Calculated properties

According to r2SCAN, Sr2Ir3AuGa4 [P-4m2] has a N(EF) with SOC of 0.45 per eV per atom. According to r2SCAN, Ra3Re2O9 [R-3m] has a saturation magnetization of 0.11 T and a spin polarization P at the Fermi energy of 86 %. At the r2SCAN level, ScZr2 [C2/m] shows a Re(ε) at 633 nm of 0.52 and an ε″(633 nm) of 28. At the r²SCAN+U level, Na5Fe3F14 [P21/c] shows an elastic constant C44 of 24.9 GPa, an elastic constant C55 of 29.8 GPa, an elastic constant C66 of 21.2 GPa, an elastic constant C15 of -2.8 GPa, an elastic constant C25 of -2.9 GPa and an elastic constant C35 of -4.1 GPa. According to r2SCAN, TaPtAl [F-43m] has a shear elastic modulus of 88.2 GPa, an E of 229 GPa, a ν of 0.30, a ρ of 12.2 g cm⁻³, a K of 190 GPa and an A^U of 0.26. According to r²SCAN+rVV10, C2H8AsNO6 [P21/c] has an energy separation between the two highest valence bands of 0.00 eV. According to r²SCAN+U, Ba3VO5 [I4/mcm] has an elastic constant C11 of 100 GPa, an elastic constant C12 of 58.0 GPa, an elastic constant C13 of 63.2 GPa, an elastic constant C33 of 136 GPa, an elastic constant C44 of 49.9 GPa and an elastic constant C66 of 35.0 GPa. At the r2SCAN level, Rb2TaPo3O12 [R-3m] shows a zz component of the Rb electric-field-gradient tensor in its principal axis system of -0.23 ×10²¹ V/m², an asymmetry parameter of the electric field gradient at Rb of 0.00, a magnitude of e²qQ/h at the Rb site of 0.745 MHz, a position of the highest-frequency peak in the rubidium NQR spectrum of 0.373 MHz, a zz component of the Ta electric-field-gradient tensor in its principal axis system of -2.36 ×10²¹ V/m² and an asymmetry parameter of the electric field gradient at Ta of 0.00. According to r²SCAN+rVV10, Rb3Bi2Br9 [P21/c] has an electron effective mass along [010] of 0.61 m_0, an effective electron mass at 7° to the c direction of 1.2 m_0 and a me* at 7° from the (100) plane normal of 1.8 m_0. According to r2SCAN, Ba2Pd3ZnSn4 [P-4m2] has a ⟨V_Bader⟩(Ba) of 26.4 Å³, a ⟨V_Bader⟩(Pd) of 24.3 Å³, a ⟨V_Bader⟩(Zn) of 18.8 Å³ and a ⟨V_Bader⟩(Sn) of 25.5 Å³. At the r2SCAN level, Ca6Ag5Si [Cmmm] shows an unscreened Drude plasma energy of 3.86 eV, a minimum unscreened plasma energy over polarizations of 3.75 eV, a lowest plasmon energy of 10.90 eV, a plasmonic quality factor −ε1/ε2 at 633 nm of 1.2, a solar-weighted absorptance of an optically thick sample of 33 % and a luminous transmittance T_lum for a 10 nm thin film of 50 %. At the r2SCAN level, SrZnF5 [C2/c] shows a zz component of the Sr electric-field-gradient tensor in its principal axis system of 3.08 ×10²¹ V/m², an asymmetry parameter of the electric field gradient at Sr of 0.57, a magnitude of e²qQ/h at the Sr site of 22.7 MHz, a position of the highest-frequency peak in the strontium NQR spectrum of 3.68 MHz, a zz component of the Zn electric-field-gradient tensor in its principal axis system of 7.85 ×10²¹ V/m² and an asymmetry parameter of the electric field gradient at Zn of 0.54.